Relaxed structures from a DFT study of ZnEt2 adsorbed on bare Ag(111)

They can include metastable forms and reference structures, such as a clean host or a free molecule. Learned potentials proposed many of the starting structures, and made any amorphous part.

A slab (Ag64C4H10Zn), relaxed in r2SCAN+rVV10 with the first 32 atoms held:
79
Lattice="11.5303 0 0 -5.7651 9.9855 0 0 0 31" pbc="T T F"
Ag 0 1.664 5
Ag 2.883 1.664 5
Ag 5.765 1.664 5
Ag 8.648 1.664 5
Ag -1.441 4.161 5
Ag 1.441 4.161 5
Ag 4.324 4.161 5
Ag 7.206 4.161 5
Ag -2.883 6.657 5
Ag 0 6.657 5
Ag 2.883 6.657 5
Ag 5.765 6.657 5
Ag -4.324 9.153 5
Ag -1.441 9.153 5
Ag 1.441 9.153 5
Ag 4.324 9.153 5
Ag 1.441 0.832 7.354
Ag 4.324 0.832 7.354
Ag 7.206 0.832 7.354
Ag 10.089 0.832 7.354
Ag 0 3.329 7.354
Ag 2.883 3.329 7.354
Ag 5.765 3.329 7.354
Ag 8.648 3.329 7.354
Ag -1.441 5.825 7.354
Ag 1.441 5.825 7.354
Ag 4.324 5.825 7.354
Ag 7.206 5.825 7.354
Ag -2.883 8.321 7.354
Ag 0 8.321 7.354
Ag 2.883 8.321 7.354
Ag 5.765 8.321 7.354
Ag 2.859 0.014 9.688
Ag 5.738 0.015 9.689
Ag 8.624 0.02 9.684
Ag 11.503 0.02 9.685
Ag 1.416 2.507 9.685
Ag 4.298 2.51 9.691
Ag 7.18 2.508 9.686
Ag 10.063 2.515 9.689
Ag -0.024 5.01 9.693
Ag 2.857 5.007 9.686
Ag 5.739 5.008 9.687
Ag 8.62 5.012 9.699
Ag -1.467 7.502 9.701
Ag 1.413 7.505 9.693
Ag 4.299 7.512 9.675
Ag 7.184 7.504 9.693
Ag -0.032 1.688 12.036
Ag 2.856 1.678 12.036
Ag 5.734 1.68 12.036
Ag 8.621 1.688 12.035
Ag -1.467 4.18 12.04
Ag 1.423 4.162 12.018
Ag 4.295 4.173 12.035
Ag 7.166 4.165 12.02
Ag -2.928 6.681 12.043
Ag -0.01 6.672 12.037
Ag 2.873 6.676 12.01
Ag 5.719 6.674 12.01
Ag -4.362 9.191 12.018
Ag -1.472 9.174 12.04
Ag 1.424 9.189 12.017
Ag 4.296 9.177 12.029
H 1.213 6.442 14.296
Zn -1.459 6.708 14.314
H 7.394 6.943 14.302
H 7.805 4.455 14.613
H 0.845 8.938 14.585
C 0.418 6.827 14.945
C -3.333 6.576 14.951
C 7.877 5.166 15.446
C 0.764 8.236 15.425
H 0.383 6.124 15.79
H -3.304 7.288 15.788
H 6.923 5.128 15.982
H 1.722 8.262 15.956
H 8.647 4.779 16.12
H 0.005 8.643 16.099

A slab (Ag64C4H10Zn), relaxed in r2SCAN+rVV10 with the first 32 atoms held:
79
Lattice="11.5303 0 0 -5.7651 9.9855 0 0 0 31" pbc="T T F"
Ag 0 1.664 5
Ag 2.883 1.664 5
Ag 5.765 1.664 5
Ag 8.648 1.664 5
Ag -1.441 4.161 5
Ag 1.441 4.161 5
Ag 4.324 4.161 5
Ag 7.206 4.161 5
Ag -2.883 6.657 5
Ag 0 6.657 5
Ag 2.883 6.657 5
Ag 5.765 6.657 5
Ag -4.324 9.153 5
Ag -1.441 9.153 5
Ag 1.441 9.153 5
Ag 4.324 9.153 5
Ag 1.441 0.832 7.354
Ag 4.324 0.832 7.354
Ag 7.206 0.832 7.354
Ag 10.089 0.832 7.354
Ag 0 3.329 7.354
Ag 2.883 3.329 7.354
Ag 5.765 3.329 7.354
Ag 8.648 3.329 7.354
Ag -1.441 5.825 7.354
Ag 1.441 5.825 7.354
Ag 4.324 5.825 7.354
Ag 7.206 5.825 7.354
Ag -2.883 8.321 7.354
Ag 0 8.321 7.354
Ag 2.883 8.321 7.354
Ag 5.765 8.321 7.354
Ag 2.85 0.012 9.675
Ag 5.74 0.016 9.687
Ag 8.626 0.018 9.686
Ag 11.501 0.013 9.685
Ag 1.414 2.516 9.693
Ag 4.298 2.512 9.687
Ag 7.182 2.513 9.691
Ag 10.063 2.514 9.688
Ag -0.024 5.01 9.702
Ag 2.854 5.005 9.695
Ag 5.744 5.011 9.686
Ag 8.625 5.007 9.688
Ag -1.465 7.502 9.693
Ag 1.411 7.505 9.695
Ag 4.295 7.504 9.689
Ag 7.176 7.505 9.685
Ag -0.038 1.668 12.021
Ag 2.859 1.666 12.01
Ag 5.74 1.684 12.033
Ag 8.621 1.686 12.036
Ag -1.474 4.178 12.042
Ag 1.415 4.163 12.044
Ag 4.315 4.176 12.014
Ag 7.183 4.179 12.034
Ag -2.931 6.673 12.02
Ag -0.042 6.685 12.043
Ag 2.852 6.674 12.037
Ag 5.73 6.676 12.034
Ag -4.358 9.169 12.029
Ag -1.48 9.187 12.01
Ag 1.419 9.19 12.017
Ag 4.292 9.167 12.035
H 1.894 3.063 14.309
Zn 0.896 5.551 14.324
H -0.8 7.628 14.301
H 3.944 4.552 14.549
H 1.499 8.694 14.556
C -0.034 7.188 14.95
C 1.883 3.95 14.953
C 3.304 4.291 15.402
C 0.951 8.264 15.405
H 1.261 3.662 15.813
H -0.593 6.783 15.805
H 3.783 3.451 15.914
H 0.444 9.095 15.908
H 3.331 5.148 16.081
H 1.704 7.873 16.094

A slab (Ag64C4H10Zn), relaxed in r2SCAN+rVV10 with the first 32 atoms held:
79
Lattice="11.5303 0 0 -5.7651 9.9855 0 0 0 31" pbc="T T F"
Ag 0 1.664 5
Ag 2.883 1.664 5
Ag 5.765 1.664 5
Ag 8.648 1.664 5
Ag -1.441 4.161 5
Ag 1.441 4.161 5
Ag 4.324 4.161 5
Ag 7.206 4.161 5
Ag -2.883 6.657 5
Ag 0 6.657 5
Ag 2.883 6.657 5
Ag 5.765 6.657 5
Ag -4.324 9.153 5
Ag -1.441 9.153 5
Ag 1.441 9.153 5
Ag 4.324 9.153 5
Ag 1.441 0.832 7.354
Ag 4.324 0.832 7.354
Ag 7.206 0.832 7.354
Ag 10.089 0.832 7.354
Ag 0 3.329 7.354
Ag 2.883 3.329 7.354
Ag 5.765 3.329 7.354
Ag 8.648 3.329 7.354
Ag -1.441 5.825 7.354
Ag 1.441 5.825 7.354
Ag 4.324 5.825 7.354
Ag 7.206 5.825 7.354
Ag -2.883 8.321 7.354
Ag 0 8.321 7.354
Ag 2.883 8.321 7.354
Ag 5.765 8.321 7.354
Ag 2.856 0.015 9.689
Ag 5.737 0.018 9.683
Ag 8.628 0.012 9.697
Ag 11.5 0.014 9.7
Ag 1.42 2.515 9.686
Ag 4.295 2.512 9.689
Ag 7.175 2.509 9.677
Ag 10.066 2.511 9.687
Ag -0.023 5.008 9.691
Ag 2.858 5.008 9.688
Ag 5.74 5.009 9.688
Ag 8.622 5.006 9.687
Ag -1.461 7.508 9.686
Ag 1.42 7.502 9.69
Ag 4.298 7.51 9.699
Ag 7.183 7.505 9.685
Ag -0.02 1.698 12.023
Ag 2.855 1.683 12.039
Ag 5.733 1.681 12.03
Ag 8.609 1.699 12.008
Ag -1.465 4.179 12.033
Ag 1.418 4.181 12.037
Ag 4.294 4.174 12.034
Ag 7.18 4.168 12.019
Ag -2.886 6.668 12.006
Ag -0.021 6.673 12.035
Ag 2.855 6.669 12.041
Ag 5.74 6.66 12.02
Ag -4.345 9.178 12.035
Ag -1.473 9.173 12.032
Ag 1.392 9.169 12.015
Ag 4.287 9.175 12.057
H -3.845 6.74 14.335
Zn 5.504 8.221 14.287
H 3.34 9.876 14.265
H -0.437 1.432 14.593
H 5.873 5.006 14.651
C 4.186 9.583 14.898
C 6.832 6.936 14.996
C 10.676 0.838 15.417
C 6.225 5.622 15.486
H 3.729 9.019 15.725
H -4.284 7.506 15.84
H 10.005 1.498 15.976
H 6.954 5.023 16.043
H -0.018 0.588 16.075
H 5.366 5.784 16.143

A slab (Ag64C4H10Zn), relaxed in r2SCAN+rVV10 with the first 32 atoms held:
79
Lattice="11.5303 0 0 -5.7651 9.9855 0 0 0 31" pbc="T T F"
Ag 0 1.664 5
Ag 2.883 1.664 5
Ag 5.765 1.664 5
Ag 8.648 1.664 5
Ag -1.441 4.161 5
Ag 1.441 4.161 5
Ag 4.324 4.161 5
Ag 7.206 4.161 5
Ag -2.883 6.657 5
Ag 0 6.657 5
Ag 2.883 6.657 5
Ag 5.765 6.657 5
Ag -4.324 9.153 5
Ag -1.441 9.153 5
Ag 1.441 9.153 5
Ag 4.324 9.153 5
Ag 1.441 0.832 7.354
Ag 4.324 0.832 7.354
Ag 7.206 0.832 7.354
Ag 10.089 0.832 7.354
Ag 0 3.329 7.354
Ag 2.883 3.329 7.354
Ag 5.765 3.329 7.354
Ag 8.648 3.329 7.354
Ag -1.441 5.825 7.354
Ag 1.441 5.825 7.354
Ag 4.324 5.825 7.354
Ag 7.206 5.825 7.354
Ag -2.883 8.321 7.354
Ag 0 8.321 7.354
Ag 2.883 8.321 7.354
Ag 5.765 8.321 7.354
Ag 2.859 0.014 9.688
Ag 5.737 0.016 9.688
Ag 8.622 0.02 9.684
Ag 11.501 0.02 9.685
Ag 1.415 2.508 9.686
Ag 4.298 2.51 9.691
Ag 7.179 2.508 9.686
Ag 10.062 2.515 9.689
Ag -0.025 5.012 9.695
Ag 2.856 5.008 9.687
Ag 5.739 5.008 9.687
Ag 8.619 5.012 9.696
Ag -1.468 7.503 9.701
Ag 1.411 7.505 9.693
Ag 4.297 7.512 9.675
Ag 7.183 7.505 9.692
Ag -0.035 1.688 12.034
Ag 2.855 1.679 12.035
Ag 5.733 1.679 12.037
Ag 8.62 1.688 12.036
Ag -1.472 4.181 12.038
Ag 1.423 4.163 12.016
Ag 4.293 4.175 12.034
Ag 7.164 4.165 12.019
Ag -2.928 6.682 12.041
Ag -0.016 6.681 12.042
Ag 2.87 6.678 12.01
Ag 5.716 6.676 12.009
Ag -4.363 9.191 12.017
Ag -1.472 9.177 12.041
Ag 1.419 9.188 12.021
Ag 4.293 9.178 12.029
Zn -1.478 6.507 14.325
H 1.175 6.87 14.307
H 7.41 6.967 14.288
H 0.902 4.352 14.559
H 7.597 4.445 14.571
C -3.363 6.519 14.943
C 0.401 6.441 14.954
C 0.812 5.042 15.409
C 7.706 5.141 15.413
H 0.343 7.128 15.81
H -3.284 7.216 15.79
H 1.781 5.046 15.919
H 6.735 5.186 15.916
H 0.084 4.596 16.092
H 8.415 4.68 16.107

A slab (Ag64C4H10Zn), relaxed in rev-vdW-DF2 with the first 32 atoms held:
79
Lattice="11.6167 0 0 -5.8084 10.0604 0 0 0 31.2325" pbc="T T F"
Ag 0 1.676 5.037
Ag 2.905 1.676 5.037
Ag 5.808 1.676 5.037
Ag 8.713 1.676 5.037
Ag -1.452 4.192 5.037
Ag 1.452 4.192 5.037
Ag 4.356 4.192 5.037
Ag 7.26 4.192 5.037
Ag -2.905 6.707 5.037
Ag 0 6.707 5.037
Ag 2.905 6.707 5.037
Ag 5.808 6.707 5.037
Ag -4.356 9.222 5.037
Ag -1.452 9.222 5.037
Ag 1.452 9.222 5.037
Ag 4.356 9.222 5.037
Ag 1.452 0.838 7.409
Ag 4.356 0.838 7.409
Ag 7.26 0.838 7.409
Ag 10.165 0.838 7.409
Ag 0 3.354 7.409
Ag 2.905 3.354 7.409
Ag 5.808 3.354 7.409
Ag 8.713 3.354 7.409
Ag -1.452 5.869 7.409
Ag 1.452 5.869 7.409
Ag 4.356 5.869 7.409
Ag 7.26 5.869 7.409
Ag -2.905 8.383 7.409
Ag 0 8.383 7.409
Ag 2.905 8.383 7.409
Ag 5.808 8.383 7.409
Ag 2.873 0.011 9.749
Ag 5.784 0.015 9.759
Ag 8.691 0.017 9.759
Ag 11.589 0.011 9.758
Ag 1.425 2.534 9.766
Ag 4.332 2.529 9.759
Ag 7.236 2.53 9.764
Ag 10.138 2.53 9.761
Ag -0.024 5.045 9.773
Ag 2.876 5.042 9.768
Ag 5.787 5.046 9.759
Ag 8.689 5.043 9.76
Ag -1.474 7.556 9.766
Ag 1.422 7.559 9.768
Ag 4.329 7.559 9.761
Ag 7.231 7.559 9.758
Ag -0.038 1.679 12.111
Ag 2.881 1.679 12.102
Ag 5.782 1.694 12.126
Ag 8.685 1.694 12.13
Ag -1.487 4.205 12.132
Ag 1.423 4.2 12.137
Ag 4.342 4.206 12.109
Ag 7.234 4.207 12.128
Ag -2.95 6.721 12.11
Ag -0.035 6.726 12.137
Ag 2.876 6.722 12.128
Ag 5.774 6.723 12.127
Ag -4.389 9.236 12.122
Ag -1.488 9.25 12.102
Ag 4.325 9.234 12.128
Ag 1.429 9.251 12.11
H 1.769 3.014 14.445
H -0.887 7.625 14.442
Zn 0.77 5.508 14.512
H 3.83 4.483 14.774
H 1.419 8.662 14.79
C 1.752 3.881 15.126
C -0.152 7.17 15.126
C 3.167 4.207 15.614
C 0.84 8.226 15.623
H 1.102 3.571 15.967
H -0.753 6.762 15.962
H 3.633 3.344 16.12
H 0.326 9.063 16.128
H 3.184 5.051 16.321
H 1.571 7.813 16.336

A slab (Ag64C4H10Zn), relaxed in vdW-DF2 with the first 32 atoms held:
79
Lattice="12.2405 0 0 -6.1203 10.6006 0 0 0 32.9096" pbc="T T F"
Ag 0 1.767 5.308
Ag 3.061 1.767 5.308
Ag 6.12 1.767 5.308
Ag 9.181 1.767 5.308
Ag -1.53 4.417 5.308
Ag 1.53 4.417 5.308
Ag 4.59 4.417 5.308
Ag 7.65 4.417 5.308
Ag -3.061 7.067 5.308
Ag 0 7.067 5.308
Ag 3.061 7.067 5.308
Ag 6.12 7.067 5.308
Ag -4.59 9.717 5.308
Ag -1.53 9.717 5.308
Ag 1.53 9.717 5.308
Ag 4.59 9.717 5.308
Ag 1.53 0.883 7.807
Ag 4.59 0.883 7.807
Ag 7.65 0.883 7.807
Ag 10.71 0.883 7.807
Ag 0 3.534 7.807
Ag 3.061 3.534 7.807
Ag 6.12 3.534 7.807
Ag 9.181 3.534 7.807
Ag -1.53 6.184 7.807
Ag 1.53 6.184 7.807
Ag 4.59 6.184 7.807
Ag 7.65 6.184 7.807
Ag -3.061 8.834 7.807
Ag 0 8.834 7.807
Ag 3.061 8.834 7.807
Ag 6.12 8.834 7.807
Ag 3.045 0.008 10.289
Ag 6.112 0.007 10.291
Ag 9.173 0.008 10.289
Ag 12.229 0.006 10.293
Ag 1.518 2.654 10.289
Ag 4.579 2.656 10.29
Ag 7.641 2.657 10.292
Ag 10.701 2.656 10.292
Ag -0.012 5.307 10.292
Ag 3.051 5.306 10.292
Ag 6.111 5.306 10.293
Ag 9.168 5.304 10.289
Ag -1.541 7.954 10.289
Ag 1.519 7.956 10.288
Ag 4.583 7.958 10.29
Ag 7.64 7.957 10.291
Ag -0.01 1.771 12.806
Ag 3.051 1.773 12.807
Ag 6.111 1.774 12.797
Ag 9.173 1.772 12.803
Ag -1.542 4.423 12.8
Ag 1.519 4.413 12.787
Ag 4.583 4.418 12.8
Ag 7.641 4.42 12.808
Ag -3.07 7.066 12.798
Ag -0.006 7.08 12.804
Ag 3.058 7.078 12.788
Ag 6.115 7.071 12.803
Ag -4.603 9.721 12.802
Ag -1.551 9.727 12.775
Ag 1.53 9.722 12.791
Ag 4.583 9.723 12.807
H -1.428 9.287 15.474
H 0.958 5.158 15.563
H 3.123 6.537 15.626
H 0.809 10.528 15.707
Zn 0.165 7.475 16.32
C 1.216 5.779 16.429
C -0.822 9.211 16.386
H 5.628 0.784 16.529
H 3.289 5.04 16.538
C 2.748 5.992 16.501
C 0.089 10.455 16.529
H -1.531 9.163 17.219
H 0.869 5.234 17.313
H 3.036 6.567 17.385
H 0.663 10.429 17.459
